First-principles data

Sc₃ZrAg₂ (space group P4/mmm) / DFT (r2SCAN) / ε_2^inter(3 eV): 9.6 / ε_2^inter(5 eV): 5.0
LaIrSb (space group P6̄2m) / DFT (r2SCAN) / ε_2^inter(0.5 eV): 32 / ε_2^inter(0.75 eV): 13 / ε_2^inter(1 eV): 12 / ε_2^inter(1.25 eV): 18 / ε_2^inter(1.5 eV): 20 / ε_2^inter(2 eV): 14
Ru₂Rh₆Pt (space group C2/m) / DFT (r2SCAN) / ε_2^inter(0.5 eV): 278 / ε_2^inter(0.75 eV): 128 / ε_2^inter(1 eV): 78 / ε_2^inter(1.25 eV): 63 / ε_2^inter(1.5 eV): 52 / ε_2^inter(2 eV): 35
ordered Sr₀.₅Ca₀.₅Sb₂ (space group Pm) / r²SCAN+rVV10 / ε_2^inter(3 eV): 15 / ε_2^inter(5 eV): 7.3
HfTaNb3 (space group Cmcm) / DFT (r2SCAN) / ε_2^inter(3 eV): 16 / ε_2^inter(5 eV): 17
Sc2RhGa8 (space group P4/mmm) / DFT (r2SCAN) / ε_2^inter(3 eV): 17 / ε_2^inter(5 eV): 8.3
TaPd₃Au (space group C2/m) / DFT (r2SCAN) / ε_2^inter(3 eV): 21 / ε_2^inter(5 eV): 8.8
MoPdPt (space group Pmmn) / DFT (r2SCAN) / ε_2^inter(3 eV): 32 / ε_2^inter(5 eV): 7.6
Ti₈C₃ON₄ (space group R3̄m) / DFT (r2SCAN) / ε_2^inter(3 eV): 8.3 / ε_2^inter(5 eV): 8.6
ordered TiTa₀.₅Nb₀.₅C₂ (space group P2/m) / DFT (r2SCAN) / ε_2^inter(3 eV): 15 / ε_2^inter(5 eV): 11
Nb₅Pd₄Si₄ (space group I4/m) / DFT (r2SCAN) / ε_2^inter(3 eV): 15 / ε_2^inter(5 eV): 11
rock salt europium sulphide (space group Fm3̄m) / r²SCAN+rVV10 / ε_2^inter(0.5 eV): 11 / ε_2^inter(0.75 eV): 16 / ε_2^inter(1 eV): 9.9 / ε_2^inter(1.25 eV): 6.3 / ε_2^inter(1.5 eV): 4.6 / ε_2^inter(2 eV): 2.5
La5BiSb4 (space group Immm) / r²SCAN+rVV10 / ε_2^inter(3 eV): 11 / ε_2^inter(5 eV): 10
Ag₈Zn₃Ga₂ (space group C2/m) / DFT (r2SCAN) / ε_2^inter(0.5 eV): 109 / ε_2^inter(0.75 eV): 68 / ε_2^inter(1 eV): 52 / ε_2^inter(1.25 eV): 36 / ε_2^inter(1.5 eV): 26 / ε_2^inter(2 eV): 19
Fe3Sn2S2 (space group R-3m) / DFT (r2SCAN) / ε_2^inter(0.5 eV): 9.2 / ε_2^inter(0.75 eV): 12 / ε_2^inter(1 eV): 21 / ε_2^inter(1.25 eV): 22 / ε_2^inter(1.5 eV): 19 / ε_2^inter(2 eV): 19
MgSc₂S₃ (space group Pnma) / DFT (r2SCAN) / ε_2^inter(0.5 eV): 32 / ε_2^inter(0.75 eV): 23 / ε_2^inter(1 eV): 8.3 / ε_2^inter(1.25 eV): 4.5 / ε_2^inter(1.5 eV): 3.7 / ε_2^inter(2 eV): 2.2
Ti₂Ru₃Ga (space group P4/mmm) / DFT (r2SCAN) / ε_2^inter(0.5 eV): 14 / ε_2^inter(0.75 eV): 7.5 / ε_2^inter(1 eV): 9.5 / ε_2^inter(1.25 eV): 7.3 / ε_2^inter(1.5 eV): 15 / ε_2^inter(2 eV): 25
Hf₂Ni₂P₃ (space group C2/m) / DFT (r2SCAN) / ε_2^inter(3 eV): 13 / ε_2^inter(5 eV): 9.8
BaAl₂Sn₂ (space group P4/nmm) / DFT (r2SCAN) / ε_2^inter(0.5 eV): 32 / ε_2^inter(0.75 eV): 21 / ε_2^inter(1 eV): 17 / ε_2^inter(1.25 eV): 15 / ε_2^inter(1.5 eV): 18 / ε_2^inter(2 eV): 23
MgPt₂Al (space group Fm3̄m) / DFT (r2SCAN) / ε_2^inter(0.5 eV): 29 / ε_2^inter(0.75 eV): 9.7 / ε_2^inter(1 eV): 4.8 / ε_2^inter(1.25 eV): 4.0 / ε_2^inter(1.5 eV): 5.5 / ε_2^inter(2 eV): 8.0
Mg₄Cu₃ (space group P6/mmm) / DFT (r2SCAN) / ε_2^inter(3 eV): 5.3 / ε_2^inter(5 eV): 2.6
CoCuGa₂ (space group P4/mmm) / DFT (r2SCAN) / ε_2^inter(0.5 eV): 52 / ε_2^inter(0.75 eV): 26 / ε_2^inter(1 eV): 25 / ε_2^inter(1.25 eV): 28 / ε_2^inter(1.5 eV): 22 / ε_2^inter(2 eV): 18
ordered Ba₀.₂Sr₀.₈Mg (space group P4/mmm) / DFT (r2SCAN) / ε_2^inter(3 eV): 4.8 / ε_2^inter(5 eV): 1.6
TiRhPdZn (space group F4̄3m) / DFT (r2SCAN) / ε_2^inter(0.5 eV): 49 / ε_2^inter(0.75 eV): 35 / ε_2^inter(1 eV): 24 / ε_2^inter(1.25 eV): 21 / ε_2^inter(1.5 eV): 19 / ε_2^inter(2 eV): 18
Sc4BiP2 (space group Cmcm) / DFT (r2SCAN) / ε_2^inter(3 eV): 13 / ε_2^inter(5 eV): 8.4
PdSbAs₂ (space group C2/m) / DFT (r2SCAN) / ε_2^inter(3 eV): 17 / ε_2^inter(5 eV): 6.7
V2WMn3 (space group P4/mmm) / DFT (r2SCAN) / ε_2^inter(0.5 eV): 59 / ε_2^inter(0.75 eV): 39 / ε_2^inter(1 eV): 33 / ε_2^inter(1.25 eV): 28 / ε_2^inter(1.5 eV): 22 / ε_2^inter(2 eV): 18
Ni12As5 (space group I4/m) / DFT (r2SCAN) / ε_2^inter(0.5 eV): 69 / ε_2^inter(0.75 eV): 55 / ε_2^inter(1 eV): 36 / ε_2^inter(1.25 eV): 29 / ε_2^inter(1.5 eV): 24 / ε_2^inter(2 eV): 16
TiCrRhAl (space group F4̄3m) / DFT (r2SCAN) / ε_2^inter(3 eV): 19 / ε_2^inter(5 eV): 9.0
SrCu₃Sb₂ (space group C2/m) / DFT (r2SCAN) / ε_2^inter(3 eV): 15 / ε_2^inter(5 eV): 7.1
Y₆In₂BO (space group Fm3̄m) / DFT (r2SCAN) / ε_2^inter(3 eV): 12 / ε_2^inter(5 eV): 5.2
MgZr₃Ti (space group C2/m) / DFT (r2SCAN) / ε_2^inter(3 eV): 15 / ε_2^inter(5 eV): 6.2